Calculated properties

| Compound | Method | Shortest bond from adsorbate Nb to surface Si [Å] | Shortest bond from adsorbate Nb to surface Nb [Å] | Nb-Cl bond length within the adsorbate [Å] |
|---|---|---|---|---|
| NbCl adsorbed on Si-terminated NbSi2(10-12) | rev-vdW-DF2 | 2.56 | 3.19 | 2.31 |